DFT results

When a free-standing 2D crystal of Bi2Te2Se (space group #160) (1-layer-thick film) is calculated with DFT (r2SCAN) (remark: doubtful), the electron affinity is 4.13 eV. We ran HSE06@PBE on a free-standing 2D crystal of HfSSe (space group #11) (1-layer-thick film) and found that its electron affinity is 4.62 eV. When the (11-20) surface of Cd2Zn2S3Te (space group P3m1) (6.1 Å film) is calculated with DFT (PBEsol), the electron affinity is 3.78 eV. When the Ga3Al2As2Sb3 (11-20) surface (space group #160) (film 8.5 angstroms in thickness) is calculated with DFT (LDA), the electron affinity is 4.11 eV. When a free-standing 2D crystal of BiSbSe3 is calculated with DFT (PBE), the electron affinity is 5.06 eV. When the Hg3Zn2Se2Te3 (11-20) surface (space group #160) (film 8.9 angstroms in thickness) is calculated with DFT (LDA), the electron affinity is 4.30 eV. We ran DFT (PBE) on the PNbS4 (100) surface (space group #82) (film 11.3 angstroms in thickness) (remark: doubtful: the cells may differ in a second way, such as a distortion that only some of them made, so their differences needn't come from the stated change) and found that its electron affinity is 5.36 eV. We ran revPBE+D3 on the KMgAs (11-20) surface (space group #186) (film 6.7 angstroms in thickness) and found that its electron affinity is 2.44 eV.